Simulation summary

Compound	Space group	Functional	Result
Mo2K2O7	P-1	r²SCAN shifted to the HSE06 gap	refractive index at 589 nm in a direction 37° from the a axis 1.89; refractive index at 589 nm in a direction 17° from the b axis 2.00; RI at 589 nm (55° from the c axis) 2.02
TlNaB2Br8	R-3	r²SCAN shifted to the HSE06 gap + SOC	ordinary refractive index at 589 nm 1.97; c-axis refractive index at 589 nm 1.95
InBiK2O4	P2/m	r²SCAN shifted to the HSE06 gap + SOC	refractive index at 589 nm normal to the ab plane 2.12; n_b(589 nm) 2.25; refractive index at 589 nm for light polarized along a 2.32
KTlGeSeS2	P-1	r²SCAN+rVV10 shifted to the HSE06 gap	refractive index at 589 nm in a direction 6° from the a axis 2.42; refractive index at 589 nm in a direction 39° from the b axis 2.57; RI at 589 nm (34° from the c axis) 2.72
UCaGe2O7	C2	r²SCAN+U shifted to the HSE06 gap	RI at 589 nm (7° from the c axis) 1.80; refractive index (589 nm, nearly ⊥ bc plane) 1.82; n_b(589 nm) 1.83
TiGaAcO5	C2/c	r²SCAN shifted to the HSE06 gap	refractive index (589 nm, nearly ⊥ bc plane) 2.08; n_b(589 nm) 2.08; RI at 589 nm (9° from the c axis) 2.17
VYF7	P21/c	r²SCAN+U shifted to the HSE06 gap	n_b(589 nm) 1.56; RI at 589 nm (5° from the c axis) 1.56; refractive index (589 nm, nearly ⊥ bc plane) 1.62
Cd3K2Cs2O5	P-1	r²SCAN shifted to the HSE06 gap	refractive index at 589 nm in a direction 19° from the b axis 1.97; refractive index at 589 nm in a direction 43° from the a axis 2.02; RI at 589 nm (30° from the c axis) 2.04